| Formula | System | Theory | Remark | Result |
|---|---|---|---|---|
| the reaction SiH3Cl* → SiH3* + Cl* on Si-terminated NbSi2(10-12) precovered with 3.9 N(CH3)2 per nm² | 1.53 nm² cell | harmonic transition-state theory on RPBE//rev-vdW-DF2 | the surface itself rearranges; the layer rearranges into a higher form than its reference, and a lower one may exist; only an estimate, as no saddle converged | log10 of the reverse reaction rate per site in s⁻¹ at unit coverages and 300 °C 7.4 |
| reaction MoO(acac)2(OH)* → MoO2(acac)2* + H* on Mo(321) | acac: acetylacetonate | harmonic transition-state theory on RPBE//rev-vdW-DF2 | a lower minimum than the products' lies just after the saddle | log10 of the reverse reaction rate per site in s⁻¹ at unit coverages and 300 °C 5.1 |
| step in which adsorbed RuCl₂(CO)₃ and adsorbed H react to give adsorbed RuCl(CO)₃ and adsorbed HCl on Ru(0001) | - | harmonic transition-state theory on rev-vdW-DF2 | this method missed its lab check on barriers; a ligand is bound by another atom than usual; the path's real top is probably higher; only an estimate, as no saddle converged | log10 of the reverse reaction rate per site in s⁻¹ at unit coverages and 300 °C 7.2 |
| splitting of surface-bound Si₃H₈ into surface-bound SiH₃SiHSiH₃ and H on the Co/Si-terminated (100) face of CoSi already carrying 3.4 CH₂CHCH₂ adsorbates per square nanometer | A = 1.17 nm² | harmonic transition-state theory on RPBE//rev-vdW-DF2 | the layer rearranges into a higher form than its reference, and a lower one may exist | log10 of the reverse reaction rate per site in s⁻¹ at unit coverages and 300 °C 10.3; base-10 logarithm of the reaction probability per incident gas molecule at 300 °C, if not blocked by the layer -14.2 |
| reaction Ir(EtCp)(cod)* → Ir(cyclo[CCH2CH2CHCHCH2CH2CH])(EtCp)* + H* on Ir(111) | cod: 1,5-cyclooctadiene | harmonic transition-state theory on RPBE//rev-vdW-DF2 | an adsorbate's ring lies on the surface, and has nearly left its metal | log10 of the reverse reaction rate per site in s⁻¹ at unit coverages and 300 °C -2.5 |
| SiH₃CH₃_ad → CH₃_ad + SiH₃_ad on Br-precovered Mo₃Si(110) (Si-term., 7.4 Br_ad/nm²) | A = 1.35 nm² | harmonic transition-state theory on r2SCAN+rVV10//rev-vdW-DF2 | the same calculation in rev-vdW-DF2 missed its lab check on clean surfaces' barriers; the layer rearranges into a higher form than its reference, and a lower one may exist; an adsorbed state may be short-lived | log10 of the reverse reaction rate per site in s⁻¹ at unit coverages and 300 °C 12.4 |
| splitting of surface-bound MoO₂Br₂ into adsorbed MoO₂Br and one bromine adatom on the silicon-terminated (112) face of tetragonal MoSi₂ precovered with 12.1 oxygen atoms per square nanometer | A = 1.24 nm² | harmonic transition-state theory on rev-vdW-DF2 | this method missed its lab check on clean surfaces' barriers; the surface itself rearranges; the layer rearranges into a higher form than its reference, and a lower one may exist; the layer has a lower arrangement that the search missed; may include a further rebuilding of the surface | log10 of the reverse reaction rate per site in s⁻¹ at unit coverages and 300 °C -8.2 |
| the reaction CH3CH2OH* → CH3CHOH* + H* on Rh(111) precovered with 9.9 F per nm² | 1.01 nm² cell | harmonic transition-state theory on RPBE//rev-vdW-DF2 | includes a transfer of charge that depends on the cell, and is probably overstated | log10 of the reverse reaction rate per site in s⁻¹ at unit coverages and 300 °C -5.6 |
| RuCl₄* dissociation to RuCl₃* + Cl* on the Ru/Si termination of CsCl-type RuSi(110), Si-precovered at 14.4 nm⁻² | A = 0.97 nm² | harmonic transition-state theory on r2SCAN+rVV10//rev-vdW-DF2 | the same calculation in rev-vdW-DF2 missed its lab check on clean surfaces' barriers; the surface itself rearranges; the layer rearranges into a higher form than its reference, and a lower one may exist; an adsorbed state may be short-lived; no saddle was found on the path; may be bound too weakly, as this method favours another spin; further bonds break past the saddle | log10 of the reverse reaction rate per site in s⁻¹ at unit coverages and 300 °C -26.1 |
| MoN(CO)₃* → Mo(CO)₃* + N* on the Mo/N-terminated β-Mo₂N(001) surface | - | harmonic transition-state theory on r2SCAN+rVV10//rev-vdW-DF2 | the same calculation in rev-vdW-DF2 missed its lab check on barriers; a ligand is bound by another atom than usual | log10 of the reverse reaction rate per site in s⁻¹ at unit coverages and 300 °C 7.8 |
| the reaction NiCl2* → NiCl* + Cl* on Ni/Si-terminated NiSi(111) precovered with 7.8 Ni per nm² | 1.16 nm² cell | harmonic transition-state theory on rev-vdW-DF2 | this method missed its lab check on clean surfaces' barriers; the barrier may be too high, as the path starts above the reactants' lowest state; the saddle has no imaginary mode on a rigid slab | log10 of the reverse reaction rate per site in s⁻¹ at unit coverages and 300 °C 8.3; log10 of the probability of reaction per surface impingement from the gas at 300 °C 0.0 |
| SiH₃-elimination step cyclo[C(CH₃)(SiH₃)CHCHCHCH]* → (MeCp)* + SiH₃* on an Si-terminated ZrSi₂(021) slab (cell axes ordered c < a < b) | - | harmonic transition-state theory on RPBE//rev-vdW-DF2 | - | log10 of the reverse reaction rate per site in s⁻¹ at unit coverages and 300 °C -4.6; log10 of the probability of reaction per surface impingement from the gas at 300 °C -14.2 |
| splitting of surface-bound SiCl₄ into adsorbed SiCl₃ and one chlorine adatom on the silicon-terminated (112) face of tetragonal WSi₂ precovered with 2.4 oxygen atoms per square nanometer | A = 1.24 nm² | harmonic transition-state theory on rev-vdW-DF2 | this method missed its lab check on clean surfaces' barriers; the surface itself rearranges; the layer has a lower arrangement that the search missed; counts from the reactant's rearranged layer; the top may be too high, as its layer is in a higher form than the reactant's | log10 of the reverse reaction rate per site in s⁻¹ at unit coverages and 300 °C -8.8 |
| reaction AlH(CH₃)₂* → AlH(CH₃)* + CH₃* on Al/Ni-terminated NiAl(110) precovered with 2.4 (Cp) per nm² | A = 1.64 nm² | harmonic transition-state theory on r2SCAN+rVV10//rev-vdW-DF2 | the same calculation in rev-vdW-DF2 missed its lab check on clean surfaces' barriers; the search may have missed a lower arrangement of the layer | log10 of the reverse reaction rate per site in s⁻¹ at unit coverages and 300 °C 9.2 |
| reaction AlH(CH3)2* → AlH(CH3)* + CH3* on Al/Sc-terminated Al3Sc(111) precovered with 2.5 (MeCp) per nm² | A = 2.03 nm² | harmonic transition-state theory on RPBE//rev-vdW-DF2 | the surface itself rearranges; may include a further rebuilding of the surface | log10 of the reverse reaction rate per site in s⁻¹ at unit coverages and 300 °C 7.6; base-10 logarithm of the reaction probability per incident gas molecule at 300 °C, if not blocked by the layer -11.4 |